{"formula": "hydroxylated (0001) surface of hexagonal La2O3 with 10.0 OH groups per nm²", "case": "Al atom (in AlClHO; bonded to O and Cl, and to 2 O of the surface) of the adsorbed product of the step O-AlMeCl* + H2O → O-AlCl(OH)* + CH4 (earlier: AlMe2Cl monomer binds at O-H and loses Me as CH4), coverage 0.83 × 10¹⁴ cm⁻²", "xc": "r2SCAN on r2SCAN+rVV10 geometries", "remark": "one of several forms of this termination; the surface is metastable, as it has a lower form; the product may have lower forms; a little less sure, as it converged slowly", "Bader charge of Al with the core hole (hole charge included) [e]": 2.84, "ΔN_Bader of the adsorbate (core-hole state minus ground state, overestimates charge transfer)": 0.32}
{"formula": "a-In–Ga–Zn–O with cation ratio In:Ga:Zn = 2:3:1", "case": "O atom (neighbours Ga at 1.81 Å (which has 4 O), Ga at 1.86 Å (4 O), In at 2.12 Å (6 O); 2.06 Å from the defect) at an O vacancy (charge +2; the missing O was bonded to 1 In and 2 Ga; nearest metals Ga at 2.3 Å, Ga at 2.4 Å, In at 2.6 Å, Zn at 2.8 Å and Ga at 3.1 Å), broadening of 1 eV, energy axis shifted so the ZnO peak matches experiment", "xc": "r2SCAN with a full core hole", "remark": "not checked against measurements; a learned potential made the glass; includes a lasting rearrangement of the glass", "oxygen K-edge photoabsorption cross section at peak 1 of 3 [Mb]": 1.46, "O K-edge absorption cross section at the 2nd of 3 peaks [Mb]": 0.65, "O K-edge XANES peak cross-section (peak 3 of 3) [Mb]": 0.42}
{"formula": "reaction Hf(cyclo[C(CH2)CHCHCHCH])(CH3O)(MeCp)(CH3)* → Hf(CH3O)(MeCp)(CH3)* + cyclo[C(CH2)CHCHCHCH]* on Si-terminated HfSi(210) (axes b < c < a)", "xc": "rev-vdW-DF2", "remark": "this method missed its lab check; an adsorbate's ring lies on the surface, and has nearly left its metal", "activation energy from the adsorbed reactant [eV]": 0.45}
{"formula": "amine-functionalized monoclinic HfO2(001) bearing 3.8 bridging NH2 and 3.8 bridging OH groups per square nanometer", "case": "C atom (in CO2; bonded to 2 O, and to N of the surface) of reacted CO2 (turned into CH2NO2 (with NH2 from the slab, on Hf)), coverage 0.95 × 10¹⁴ cm⁻²", "xc": "r2SCAN+rVV10", "remark": "the surface is metastable, as it has a lower form; other products may be lower", "minimum bond distance r_min(C–O) [Å]": 1.25, "largest bonded C–O distance [Å]": 1.30, "length of the C-N bond to the substrate [Å]": 1.34, "vertical distance above the highest heavy atom of the adsorbate-free surface [Å]": 1.0}
{"formula": "interstitial F in amorphous In-Ga-Zn oxide (In:Ga:Zn = 2:1:3)", "case": "mean over sites", "xc": "HSE06 (relaxed in HSE06) + transition-state theory with r2SCAN prefactors", "remark": "a learned potential made the glass; not checked against measurements; a lower hop is often missed; one hop doesn't show how mobile it is", "log10 of the lowest-barrier hop rate per second, charge -1, F moving to another site, at 100 °C": 0.3, "log10 of the lowest-barrier hop rate per second, charge -1, F moving to another site, at 250 °C": 3.9, "log10 of the lowest-barrier hop rate per second, charge -1, F moving to another site, at 400 °C": 5.9}
{"formula": "a Si dangling bond (backed by two Si and one Ge) near the interface of SiO2 on Si0.5Ge0.5(001) strained to Si", "case": "0.8 Å into the Si0.5Ge0.5 from interface 2, total charge 0, reaction: Si• + NH3 → Si-NH2 + H", "xc": "HISS", "remark": "one path at one site in one model; the bonds that change differ from those named; the released atom ends up bonded, not free; not checked against measurements", "initial-state energy relative to the isolated neutral dangling bond and gas-phase NH3 [eV]": -0.17, "energy of the transition state with respect to the neutral dangling bond plus free NH3 [eV]": 1.67, "ΔE_FS vs. DB⁰ + NH3(g) [eV]": 0.58}
{"formula": "Mg-doped 4H-SiC (P6₃mc, 1.56% of Si sites substituted, 7.6×10²⁰ cm⁻³)", "case": "periodic array of neutral dopants, site beside 4 C (quasi-cubic), at the undoped r2SCAN lattice, site symmetry 3m", "xc": "r2SCAN", "remark": "not checked against measurements; another form is close in energy, and other methods may prefer it", "average relative lattice constant change expected on relaxing the supercell [%]": 0.186, "lattice strain parallel to c on releasing the cell constraint [%]": 0.180, "in-plane lattice strain (⊥ c) on relaxing the cell [%]": 0.189, "dopant lattice expansion coefficient β = (Δa/a)/N [Å3]": 2.46, "theoretical bandgap variation arising from impurity-induced lattice strain alone [eV]": 0.001}
{"formula": "α-cristobalite SiO2(101) with 4.9 single silanols per nm²", "case": "band of the antisymmetric W-F stretch of F bonded to W (the lower in wavenumber of 2 such; one mode per cell) at the reacting site after the step O-SiMe3* + WF6 → O-WF5* + SiMe3F (earlier: SiMe3(NMe2) binds at O-H and loses NMe2 as HNMe2), 1.6 nm² cell", "xc": "PBEsol", "remark": "such values missed their lab check in r2SCAN+rVV10; the product may have lower forms", "ν̃_harm [cm⁻¹]": 605}
{"formula": "atomic O adlayer on the Ni/Si-terminated NiSi(010) surface", "case": "b<a<c, O areal density 10.4 nm⁻²", "xc": "RPBE on rescaled rev-vdW-DF2 geometries", "remark": "the same calculation in rev-vdW-DF2 missed its lab check on pure metals", "E_ads per O atom vs. gas-phase H2O − H2, negative when exothermic [eV]": -0.82}
{"formula": "Nb_Al defect 2.1 Å beneath the Al/Ni-terminated (110) surface of NiAl", "xc": "rev-vdW-DF2", "signed vertical distance of Nb above the clean slab's top atoms [Å]": -2.03, "Nb offset from the lattice site [Å]": 0.10, "Nb–Ni nearest-neighbour distance [Å]": 2.44, "Nb–Al nearest-neighbour distance [Å]": 2.91, "Bader net atomic charge Q(Nb) [e]": 0.97, "maximum displacement of the host atoms [Å]": 0.12}
{"formula": "amorphous InZnO_x (In/Zn = 5/1)", "case": "O atom (neighbours In at 2.05 Å (which has 5 O), In at 2.06 Å (5 O), In at 2.13 Å (6 O)), no defects, quench #3, broadening = 1 eV, energy calibrated to expt. ZnO peak", "xc": "r2SCAN with half a core hole", "remark": "such values missed their lab check; a learned potential made the glass", "oxygen K-edge XAS onset (0.25 Mb cross-section threshold) [eV]": 530.83, "intensity-weighted mean energy of the O K-edge absorption (528–548 eV) [eV]": 538.65, "O K-edge XANES peak energy (peak 1 of 3) [eV]": 533.0, "photon energy of O K-edge absorption peak 2 of 3 [eV]": 535.4, "O K-edge absorption peak energy (3rd of 3 peaks) [eV]": 545.5}
{"formula": "amorphous InGaO_x (In/Ga = 1/5)", "case": "Ga atom (bonded to 5 O; 3.40 Å from the defect) at interstitial H (charge -1; as a hydroxyl; nearest metals Ga at 2.3 Å, Ga at 2.8 Å, Ga at 2.8 Å, Ga at 2.8 Å and Ga at 3.2 Å)", "xc": "r2SCAN", "remark": "such values missed their lab check; a learned potential made the glass; the structure isn't a minimum in HSE06; metals trap two of the electrons, and in HSE06 such forms are almost never as stable as charge +1", "⁷¹Ga C_Q [MHz]": 15.4, "EFG asymmetry parameter η": 0.22}
{"formula": "W_Hf near the interface of monolayer WS2 capped with amorphous HfO2", "case": "layer: amorphous HfO2, distance from interface 1: 2.3 Å, bonded atoms: 6 O", "xc": "r2SCAN+rVV10", "remark": "one site in one model; not converged with the cell's size; the same calculation in HSE06 missed its lab check", "defect effective U parameter centered on charge state +1 [eV]": 0.26}
{"formula": "supported Mg_4 cluster on bare GaN(10-10)", "case": "lowest-energy structure found, unreacted with the surface", "xc": "PBEsol", "remark": "the same calculation in r2SCAN+rVV10 missed its lab check", "energy per metal atom referenced to the bulk phase of the metal [eV]": -0.01, "E_b = (E_slab + n E_atom − E_cluster/slab)/n [eV]": 1.72, "energy required to break up into separate 2- and 2-atom clusters on the surface [eV]": 0.29}
{"formula": "zircon (ZrSiO4)", "case": "hydrogen–vacancy complex (H_i–V_O), charge -2, spin 1/2, about C1 symmetry, nucleus: Si with 3 O at 1.70 to 1.72 Å, 2.75 Å from the atom with the most spin", "xc": "HSE06", "remark": "the isotropic part lacks core polarization", "smallest-magnitude principal value of the ²⁹Si hyperfine tensor [MHz]": 51.0, "intermediate-magnitude principal value of the ²⁹Si hyperfine tensor [MHz]": 62.2, "largest-magnitude principal value of the ²⁹Si hyperfine tensor [MHz]": 67.1}
{"formula": "2H-tungsten diselenide", "case": "hydrogen–tantalum complex (H_i–Ta_W), 2H polytype, at the measured lattice, charge 0, C2v symmetry, local vibrational mode: the 3rd highest of 3", "xc": "r2SCAN", "ν_harm [cm⁻¹]": 817, "harmonic vibrational frequency of the deuterated defect (H → D) [cm⁻¹]": 580}
{"formula": "aluminum nitride", "case": "sulfur–hafnium complex (S_N–Hf_Al), charge +1, spin 1/2, about Cs symmetry, nucleus: N with 4 Al at 1.96 to 1.98 Å and 1 Hf at 2.40 Å, 2.4 Å from the atom with the most spin", "xc": "r2SCAN on HSE06 geometries", "¹⁴N nuclear quadrupole coupling constant [MHz]": 0.46, "∫(ρ↑ − ρ↓) dV over the atom's Voronoi cell [electrons]": 0.030}
{"formula": "Y at the Σ13 symmetric tilt grain boundary of bcc Mo with boundary plane (431) and tilt axis [-111]", "case": "one solute per 1.01 nm² of boundary area", "xc": "RPBE", "remark": "the same calculation in r2SCAN missed its lab check", "solute segregation energy to the lowest-energy site from a substitutional site in bulk Mo (negative if bound) [eV]": -1.55}
{"formula": "polar o-Hf0.75Zr0.25O2 with 12.5% of the cations replaced by Sc and 3.12% of the O sites left vacant as compensation", "case": "σ = 0, single SQS configuration, Hf21Zr7Sc4O62", "xc": "PBEsol", "remark": "not checked against measurements", "unit-cell dimension a [Å]": 5.204, "lattice parameter b [Å]": 5.030, "lattice constant c [Å]": 5.070}
{"formula": "hydroxylated rutile SnO2(110) with 4.7 terminal and 4.7 bridging OH per nm²", "case": "O atom (in C2F3O2; bonded to C, and to Sn of the surface) of the adsorbed product of the step OH* + CF3COOH → O2CCF3* + H2O, coverage 0.78 × 10¹⁴ cm⁻²", "xc": "HSE06 ΔSCF on r2SCAN+rVV10 geometries", "remark": "not checked against measurements; the product may have lower forms", "O 1s binding energy minus that of O bonded to C in gaseous CF3COOH [eV]": -1.91}
{"formula": "titanium monosilicide", "sg": "Pnma, no. 62", "case": "vanadium diffusion by exchange with a vacancy, substituting for Ti, with an Ti vacancy partner, cell setting b < c < a, rich conditions bounded by the elemental phases or by spontaneous vacancy formation, other compounds neglected", "xc": "RPBE on r2SCAN geometries", "remark": "the same calculation in r2SCAN missed its lab check; diffusion in real samples may be far faster", "Ti-rich activation energy for diffusion via equilibrium vacancies [eV]": 6.14, "Si-rich activation energy for diffusion via equilibrium vacancies [eV]": 4.66}
{"formula": "ScF3(s)", "sg": "Pm-3m", "case": "etch reaction ScF3(s) + 3 Hacnac(g) → Sc(acnac)3(g) + 3 HF(g) (acnac = 4-iminopent-2-en-2-olate)", "xc": "RPBE//r2SCAN+rVV10", "remark": "only r2SCAN+rVV10 has a lab check's verdict", "energy of the overall reaction per atom removed [eV]": 3.05}
{"formula": "Ge4Se3S", "sg": "P-1", "case": "Mn on Ge's site, an ordered alloy, on the 2i site with 1 S + 2 Se neighbours at a mean 2.53 Å", "xc": "r2SCAN+rVV10", "number of unpaired electrons in the 0 charge state": 5, "local magnetic moment on the Mn atom in charge state 0, within its PAW sphere [Bohr magnetons]": 4.38}
{"formula": "boron nitride", "sg": "F-43m, no. 216", "case": "hydrogen–hydrogen complex (H_i–H_i), charge +1, spin 1/2, about C3v symmetry, nucleus: B with 4 N at 1.51 to 1.61 Å and 1 H at 1.57 Å, 1.57 Å from the atom with the most spin, mean of 3 alike", "xc": "DD-PBE0 on HSE06 geometries", "remark": "this charge is never the stable one", "isotropic component of the boron-11 hyperfine interaction [MHz]": 29.4, "¹¹B anisotropic hyperfine constant b (A∥ = a + 2b) [MHz]": 1.29, "nuclear quadrupole coupling constant of ¹¹B [MHz]": -0.71, "∫(ρ↑ − ρ↓) dV over the atom's Voronoi cell [electrons]": 0.007}
{"formula": "a-InGaZnO4", "case": "one Ar atom, at one cell's bottleneck, in a ring of 1 Ga, 2 In, 2 Zn and 5 O atoms, centred 1.79 Å from the nearest atom of the undisturbed glass, closest contact Ar to In 2.54 Å", "xc": "PBE0-D3(BJ) on r2SCAN+rVV10 geometries", "remark": "not checked against measurements; a learned potential made the glass; bonds of the glass change; one of the path's saddles is unconfirmed, so the barrier may be too low; a lower path may be missing", "activation energy of permeability (peak of the lowest-barrier path across the glass, gas-phase reference) [eV]": 4.24, "E_a for diffusion (highest transition state on the easiest route through the glass vs. the most stable site) [eV]": 2.85}
{"formula": "Zn-doped Si (Fd-3m, 3.12 at.% substitutional Zn, 1.5×10²¹ cm⁻³)", "case": "periodic dopants in the neutral charge state, lattice vectors of the r2SCAN-relaxed undoped host, spin-orbit effects omitted", "xc": "r2SCAN", "remark": "not checked against measurements", "M_rms·V_cell for dopant scattering of holes (q = 0.82 Å⁻¹, states 0.32 eV from E_v) [eV Å³]": 180}
{"formula": "silicon", "case": "substitutional strontium atom, spin-1/2 defect with net charge +1, Sr in an off-center position", "xc": "PBEsol (partly with r2SCAN force constants) + T-matrix", "remark": "not checked against measurements; leaves out scattering by the defect's spin or reorientation; rough, as its spin state depends on the k-points; rough, as an atom is too loosely held to be harmonic; rough, as it relaxed to another structure than r2SCAN's; that move may be an artifact of one k-point; sensitive to a small gap between the defect's levels", "lowest resonance frequency of phonon scattering from scattering phase shifts, sharp and broad resonances alike [THz]": 0.77}
{"formula": "Mg on S's site in free-standing monolayer 2H-WS2", "xc": "dielectric-dependent range-separated hybrid r2SCAN", "remark": "such values missed their lab check", "trap level E_t − E_v (0/−) [eV]": 2.29, "trap depth E_c − E_t (0/−) [eV]": 0.63, "ε(0/-1) − E_vac [eV]": -4.14}
{"formula": "initially bare rutile GeO2(110), after replacing 3.7 O per nm² by 2 Cl each", "case": "removal of one surface atom as GeCl4(g), 1.07 nm² cell", "xc": "r2SCAN+rVV10", "remark": "not checked against measurements; an upper bound; sensitive to the slab's thickness", "removal energy of the most easily removed site found, with surface species providing any ligands [eV]": 1.86}
{"formula": "the gas-phase dissociative ionization e⁻ + Ni(OH)(dmamp) → Ni(OH)⁺ + dmamp + 2 e⁻", "case": "dmamp: 1-dimethylamino-2-methyl-2-propoxo", "xc": "r2SCAN-D4//ωB97X-D3(BJ)", "remark": "not checked against measurements", "thermochemical threshold at 0 K [eV]": 12.76}
{"formula": "Mn-doped 3C-SiC (F-43m) with 3.12% of the C sites substituted (1.5×10²¹ cm⁻³)", "case": "periodic array of neutral dopants, at the undoped r2SCAN lattice, site symmetry m", "xc": "r2SCAN", "remark": "not checked against measurements; another form is close in energy, and other methods may prefer it", "average relative lattice constant change expected on relaxing the supercell [%]": 0.338, "dopant lattice expansion coefficient β = (Δa/a)/N [Å3]": 2.24, "theoretical bandgap variation arising from impurity-induced lattice strain alone [eV]": 0.007}
{"formula": "cubic yttrium oxide", "sg": "Ia-3, no. 206", "case": "yttrium vacancy, at the Y site with 6 O neighbors (average distance 2.28 Å), spin moment 0 μB in the -1 charge state and 1 μB in the -2 charge state, with the -1 charge state in a metastable structure", "xc": "r2SCAN", "remark": "one charge is never the lowest (negative U); a lower electronic state was found; the host itself traps this carrier about as well; this method missed its lab check", "trap level E_t − E_v (−/2−) [eV]": 0.32, "trap depth E_c − E_t (−/2−) [eV]": 4.35}